{"compound": "reaction Ni(Me-amd)* → Ni* + Me-amd* on Al/Ni-terminated NiAl(110) precovered with 4.3 CN per nm²", "system": "0.94 nm² cell, Me-amd: N,N'-dimethylacetamidinate", "method": "RPBE//rev-vdW-DF2", "remark": "the saddle has no imaginary mode on a rigid slab; the layer rearranges into a higher form than its reference, and a lower one may exist; the search may have missed a lower arrangement of the layer", "energy of the transition state less that on the clean surface, both relative to the gas [eV]": -1.06}
{"compound": "reaction Ru(EtCp)(dmpd)* → Ru(cyclo[C(CHCH3)CHCHCHCH])(dmpd)* + H* on Ru(0001) precovered with 5.0 O per nm²", "system": "1.59 nm² cell, dmpd: 2,4-dimethylpentadienyl", "method": "RPBE//rev-vdW-DF2", "remark": "the barrier may be too high, as the path starts above the reactants' lowest state", "energy of the transition state less that on the clean surface, both relative to the gas [eV]": 0.40}
{"compound": "*SiCH3 → *CH3 + *Si on Mo(110) predosed with carbon to 12.5 atoms nm⁻²", "system": "1.12 nm² cell", "method": "rev-vdW-DF2", "remark": "this method missed its lab check on clean surfaces' barriers; the layer has a lower arrangement that the search missed; the barrier may be too high, as the path starts above the reactants' lowest state; the surface itself rearranges; counts from the reactant's rearranged layer; the top may be too high, as its layer is in a higher form than the reactant's; may include a further rebuilding of the surface; the barrier may be too low, as DFT didn't follow the whole path", "energy of the transition state less that on the clean surface, both relative to the gas [eV]": 0.10}
{"compound": "reaction Rh(acac)(cod)* → Rh(cod)* + acac* on Rh(111) precovered with 3.8 NH per nm²", "system": "1.57 nm² cell, acac: acetylacetonate, cod: 1,5-cyclooctadiene", "method": "RPBE//rev-vdW-DF2", "remark": "DFT didn't follow the whole path; the clean surface's value is doubtful", "energy of the transition state less that on the clean surface, both relative to the gas [eV]": 1.16}
{"compound": "reaction Ir(MeCp)(chd)* → Ir(cyclo[C(CH2)CHCHCHCH])(chd)* + H* on Ir(111) precovered with 3.7 NH per nm²", "system": "1.61 nm² cell, chd: 1,3-cyclohexadiene", "method": "r2SCAN+rVV10//rev-vdW-DF2", "remark": "the same calculation in rev-vdW-DF2 missed its lab check on clean surfaces' barriers; the search may have missed a lower arrangement of the layer; it binds differently on the clean surface", "energy of the transition state less that on the clean surface, both relative to the gas [eV]": 0.80}
{"compound": "reaction Mo(CO)6* → Mo(CO)5* + CO* on Si-terminated tetragonal MoSi2(112) precovered with 2.4 Cl per nm²", "system": "1.65 nm² cell", "method": "RPBE//rev-vdW-DF2", "remark": "it binds differently on the clean surface; the clean surface's cell may differ in width", "energy of the transition state less that on the clean surface, both relative to the gas [eV]": 0.30}
{"compound": "reaction Cu(hfac)2* → Cu(hfac)* + hfac* on Al-terminated θ-CuAl2(001) precovered with 2.7 C2H5 per nm²", "system": "1.83 nm² cell, hfac: hexafluoroacetylacetonate", "method": "optB88-vdW//rev-vdW-DF2", "remark": "the same calculation in rev-vdW-DF2 missed its lab check on clean surfaces' barriers; the surface itself rearranges; DFT didn't follow the whole path; it binds differently on the clean surface", "energy of the transition state less that on the clean surface, both relative to the gas [eV]": 0.23}